First-principles data

[r²SCAN] BiZr5 in No. 189: plasma frequency = 2.84 eV, rms Fermi velocity = 2.56 ×10⁵ m/s, resistivity times mean free path = 16.6 ×10⁻¹⁶ Ω m², lowest plasma frequency = 2.62 eV, highest plasma frequency = 3.24 eV, resistivity times mean free path along best axis = 13.0 ×10⁻¹⁶ Ω m²